[PET-OMat-S (machine-learned potential)] AgBiSn (F4̄3m): E_f = 0.06 eV per atom
[PET-MAD-S 1.6 (machine-learned potential)] Sn5C4Si3 (P3m1): E_f = 0.53 eV per atom
[SOGGA11] Ge₂O₇Y₂ (P2₁/m) (remark: doubtful: it includes the strain energy of another functional's geometry): E_f = -2.27 eV per atom
[DFT-r2SCAN] As₄BeCdSn₂ (I4̄): E_f = -0.21 eV per atom
[DFT-HSE06] Al₄CuRu (R3̄m): E_f = -0.31 eV per atom
[DFT-PBEsol] Pb4Se3Te (R-3m): E_f = -0.49 eV per atom
[DFT (LDA)] VFe3 (Pm-3m): E_f = -0.19 eV per atom
[MACE-MPA-0 (machine-learned potential)] Au₂Cu₉Pd (P3̄m1): E_f = -0.06 eV per atom
[PET-OMat-S (machine-learned potential)] SrLaNaSSe2 (Cmcm): E_f = -1.72 eV per atom
[DFT-HSE06] CdLa2VO6 (R-3): E_f = -2.79 eV per atom
[PET-OMat-S (machine-learned potential)] BaSiSr (F4̄3m): E_f = -0.31 eV per atom
[r2SCAN+D3(BJ)] zincblende BeS (F4̄3m): E_f = -1.27 eV per atom [experimental value: formation enthalpy -56.1 kcal/mol (298 K)]
[DFT-HSE06] CdZnIn4O8 (R3m): E_f = -1.50 eV per atom
[RPA@PBEsol] CoMnRuSn (Pmmm) (remark: doubtful: it includes the strain energy of another functional's geometry): E_f = -0.10 eV per atom
[DFT-HSE06] C₂NaPdRb (P3m1): E_f = 0.01 eV per atom
[SCAN+rVV10] AgAlCu₂ (Pmm2): E_f = -0.12 eV per atom
[r2SCAN+rVV10] Nb₂S₇SeTa₂ (P3m1): E_f = -1.22 eV per atom
[AM05] Ba₂PbSe₆Si (C2): E_f = -1.03 eV per atom
[BEEF-vdW] Sc2ZnIn (Fm-3m): E_f = -0.38 eV per atom
[DFT-PBEsol] As₃BiCd₂Ge₂ (C2): E_f = 0.02 eV per atom
[DFT-PBEsol] HfIrMgRh (F4̄3m): E_f = -0.81 eV per atom
[DFT-r2SCAN] Cu₂P₂Ti (P3̄m1): E_f = -0.61 eV per atom
[DFT-HSE06] ordered Sc₀.₈Ga₀.₂N (R3̄m): E_f = -1.68 eV per atom
[DFT-PBEsol] Ga₂MgTe₄ (I4̄): E_f = -0.44 eV per atom
[r2SCAN+rVV10] In₃Na (I4/mmm): E_f = -0.15 eV per atom
[MACE-MPA-0 (machine-learned potential)] C₂MoN₂Ti₃ (Cmmm): E_f = -1.13 eV per atom
[BLYP+D3] CdGa₄Sb₄Se (R3m) (remark: doubtful: it includes the strain energy of another functional's geometry): E_f = -0.34 eV per atom
[DFT-HSE06] V4CN3 (P2/m): E_f = -0.98 eV per atom
[DFT-r2SCAN] LaYSc2Au4In4 (C2/m): E_f = -0.75 eV per atom
[PET-MAD-S 1.6+D3(BJ) (machine-learned potential)] As₂KMg₄P (P4/mmm): E_f = -0.81 eV per atom
[DFT-HSE06] Cu₃O₃TeV (R3m): E_f = -0.98 eV per atom
[DFT-PBEsol] GaNb₂P (R3̄m): E_f = -0.49 eV per atom